| Formula | Space group | System | measured | Functional | Remark | Result |
|---|---|---|---|---|---|---|
| rutile VO2 | P42/mnm | (110) surface | VO2 (P21/c): work function 4.81 eV | r2SCAN meta-GGA | - | work function Φ 5.8 eV |
| trigonal Rb12Ag3O5 | P-3m1 | - | - | r2SCAN+rVV10 | - | volume per atom 27 Å^3/atom |
| Sr4GeSiB4O14 | P1 | - | - | G₀W₀@r2SCAN (with r2SCAN's spin-orbit coupling added) | - | theoretical spin-orbit-corrected G0W0 minimum direct gap 7.46 eV; theoretical difference between the direct and fundamental band gaps (G0W0+SOC) 0.08 eV |
| rhombohedral ordered Rb0.75Li0.25Br | R-3c | element: Li | - | BSE on r2SCAN | - | BSE depth of the lowest-energy Li K-edge XAS peak below the CBM 2.4 eV; X-ray linear dichroism (XLD) at the lithium K edge 21.80 Mb |
| monoclinic B3N3H2 | P21/m | - | - | r2SCAN+rVV10 | - | theoretical smallest direct band-gap energy Eg,dir 4.76 eV |
| Sc2TeO6 | P42/mnm | - | - | r2SCAN meta-GGA | - | E_form -2.7 eV/atom |
| triclinic PbAl9P9Te2S36 | P1 | - | - | r2SCAN+rVV10 | - | volume per atom 25 Å^3/atom |
| hexagonal InSe | P-6m2 | - | InSe (hexagonal): band gap 1.32 eV (30 K) | HSE06+D3 | - | theoretical E_gap 1.6 eV |
| trigonal Sc2O2Se | P-3m1 | - | - | HSE06 hybrid DFT | - | theoretical smallest direct band-gap energy Eg,dir 2.93 eV; theoretical energy gap including spin-orbit interaction 1.96 eV |
| trigonal YTiTaO6(10-12) slab | P-3 | - | - | r2SCAN meta-GGA | - | surface energy 0.9 J/m^2 |
| trigonal CsHg2AlSe4 | P3121 | temperature: 300 | - | r2SCAN meta-GGA | - | lattice contribution to the thermal conductivity at 300 K, maximized over direction (Boltzmann equation, r2SCAN functional) 0.67 W m-1 K-1; average lattice thermal conductivity κL at 300 K without isotope scattering (Boltzmann transport equation, r2SCAN) 0.53 W m-1 K-1; relative weight of four-phonon processes in the scattering of heat-conducting phonons at 300 K (r2SCAN Boltzmann transport) 15.0 %; cutoff MFP giving half of the total lattice thermal conductivity at 300 K by the BTE with the r2SCAN meta-GGA 9.8 nm; κL along a at 300 K (BTE, r2SCAN) 0.67 W m-1 K-1; r2SCAN lattice thermal conductivity κL in the b direction at 300 K from the phonon Boltzmann equation 0.67 W m-1 K-1 |
| monoclinic NaHoF4 | C2/m | - | - | r2SCAN0 | 4f moments left out | net magnetization 0.0 μ_B/atom |
| orthorhombic YGaAs2 | Pna21 | - | - | r2SCAN meta-GGA | - | net magnetization 0.0 μ_B/atom |
| rhombohedral Li3Zr4Ni4In3Sn | R3m | temperature: 300 | - | derived from AMSET without the carriers' screening of phonons (r2SCAN's bands fitted to HSE06's, with spin-orbit coupling), and from the phonons' Boltzmann equation (r2SCAN) | - | peak dimensionless figure of merit for electron carriers at 300 K with the calculated phonon thermal conductivity κph 0.17 |
| rhombohedral ordered InTe0.125S0.875 | R3m | - | - | an independent-particle absorption spectrum (r2SCAN+rVV10, shifted to HSE06's gap) | - | theoretical absorption onset relative to the band gap 0.11 eV; Δn at 589 nm 0.240; refractive index n (λ = 589 nm) 2.86 |
| trigonal Pt2SiS6 | P-31m | - | - | r2SCAN+rVV10 | - | E_form -0.6 eV/atom |
| BaLu2O4 | Cmcm | - | - | HSE06 hybrid DFT | - | BTE-calculated κ_latt in the direction of easiest heat flow at 300 K (DFT-HSE06) 9.27 W m-1 K-1 |
| NaLi2PO4 | Pmn21 | - | - | r2SCAN meta-GGA | - | high-frequency dielectric constant ε∞ 2.38; lowest Γ-point optical vibrational wavenumber 128 cm-1; highest Γ-point phonon frequency including LO–TO splitting 1130 cm-1; average polar-mode frequency ⟨ω⟩ 273 cm-1 |
| rhombohedral AuInO2 | R-3m | temperature: 300, mass of: Au, mass: 63.5 | - | Boltzmann equation in r2SCAN+rVV10, with Au's mass set to 63.5 | - | relative coherence contribution to the lattice thermal conductivity at 300 K (BTE, r2SCAN, one element's mass changed) 0.37 %; four-phonon contribution to the total scattering rate of heat-carrying phonons at 300 K with one element's mass modified (BTE, r2SCAN) 13.6 %; κ-weighted median phonon MFP at 300 K with mass substitution on one element (Boltzmann transport, r2SCAN meta-GGA) 110.8 nm; lattice thermal conductivity along the a axis at 300 K from the Boltzmann transport equation in r2SCAN with the atomic mass of one element changed 22.10 W m-1 K-1; b-axis lattice thermal conductivity at 300 K (BTE, r2SCAN) with the atomic mass of one element changed 22.10 W m-1 K-1; c-axis lattice thermal conductivity at 300 K from the Boltzmann transport equation in r2SCAN with the atomic mass of one element altered 37.15 W m-1 K-1 |
| orthorhombic LiO3 | Imm2 | - | - | r2SCAN meta-GGA | - | net magnetization 0.0 μ_B/atom |
| hexagonal LiGaGe6(12-31) slab | P61 | - | - | r2SCAN+rVV10 | may be polar | surface energy 1.0 J/m^2 |
| rhombohedral Zn3Al | R-3m | - | - | r2SCAN, from the Fermi surface | - | ⟨ωp⟩ 9.56 eV |
| Lu2Be2CoGaO8 | P21/c | temperature: 300 | - | r2SCAN meta-GGA | - | lattice contribution to the thermal conductivity at 300 K, maximized over direction (Boltzmann equation, r2SCAN functional) 12.81 W m-1 K-1; average lattice thermal conductivity κL at 300 K without isotope scattering (Boltzmann transport equation, r2SCAN) 11.38 W m-1 K-1; relative weight of four-phonon processes in the scattering of heat-conducting phonons at 300 K (r2SCAN Boltzmann transport) 3.0 %; cutoff MFP giving half of the total lattice thermal conductivity at 300 K by the BTE with the r2SCAN meta-GGA 100.2 nm; κL along a at 300 K (BTE, r2SCAN) 12.80 W m-1 K-1; r2SCAN lattice thermal conductivity κL in the b direction at 300 K from the phonon Boltzmann equation 12.34 W m-1 K-1 |
| orthorhombic MgGaAl4 | Cmcm | - | - | r2SCAN meta-GGA | - | average interband ε2 from 800 to 2500 nm 130.8; mean absorption cross section per unit volume of a small sphere in water at wavelengths from 700 to 1350 nm 0.7 μm² per μm³; mean absorption cross section per unit volume of a small sphere in water at wavelengths from 400 to 700 nm 2.3 μm² per μm³ |
| orthorhombic CoTe3(001) slab | Pnnm | spin-unpolarized | - | r2SCAN+rVV10 | - | work function Φ 4.8 eV |
| Ti2TaN3 | Immm | - | - | r2SCAN meta-GGA | - | net magnetization 0.0 μ_B/atom |
| K2IrVO6 | Fm-3m | - | - | r2SCAN meta-GGA | - | site magnetic moment (max.) 0.72 μ_B; μ0M 0.19 T; Fermi-level spin polarization magnitude 2 %; energy advantage of parallel spin alignment over the best alternative arrangement 6 meV per magnetic atom |
| tetragonal LiCuO | I4/mmm | temperature: 600, bands: hse06, doping: 21 | - | r2SCAN's bands fitted to HSE06's (with spin-orbit coupling) | - | band gap Eg used in the calculation (HSE06 including spin–orbit interaction, overlap counted as negative) 2.29 eV |
| V3SiC | Cmcm | - | - | r2SCAN meta-GGA | - | bulk modulus 230 GPa |
| rhombohedral Ba2PbTaO6(10-14) slab | R-3 | - | - | DFT-LDA | - | surface energy 0.6 J/m^2 |
| cubic Ca8Pd | Fm-3m | - | - | r2SCAN meta-GGA | - | modulus of elasticity in shear 10 GPa; modulus of elasticity in tension 25 GPa |
| rhombohedral Sr3LaBi3 | R3c | temperature: 300 | - | r2SCAN+rVV10 | - | lattice contribution to the thermal conductivity at 300 K, maximized over direction (Boltzmann equation, r2SCAN functional) 1.46 W m-1 K-1; average lattice thermal conductivity κL at 300 K without isotope scattering (Boltzmann transport equation, r2SCAN) 1.30 W m-1 K-1; relative weight of four-phonon processes in the scattering of heat-conducting phonons at 300 K (r2SCAN Boltzmann transport) 6.6 %; cutoff MFP giving half of the total lattice thermal conductivity at 300 K by the BTE with the r2SCAN meta-GGA 22.3 nm; κL along a at 300 K (BTE, r2SCAN) 1.21 W m-1 K-1; r2SCAN lattice thermal conductivity κL in the b direction at 300 K from the phonon Boltzmann equation 1.21 W m-1 K-1 |